Computed values

formula & case & theory & remark & transition level above valence band of monoclinic HfO2 (+1/0) [eV] & transition level below conduction band of monoclinic HfO2 (+1/0) [eV] & transition level above valence band of amorphous SiO2 (+1/0) [eV] & transition level below conduction band of amorphous SiO2 (+1/0) [eV] & transition level above valence band of monoclinic HfO2 (0/-1) [eV] & transition level below conduction band of monoclinic HfO2 (0/-1) [eV] \\
\hline
C on Hf's site near the interface of monoclinic HfO2(001) on amorphous SiO2 & 0.4 Å into monoclinic HfO2 from interface 2, site bonded to 7 O & hybrid DFT (HSE06) & one site in one model; a metastable level; includes a wider rearrangement of the stack; this method missed its lab check & 1.02 & 4.66 & 1.63 & 5.84 & 5.48 & 0.20 \\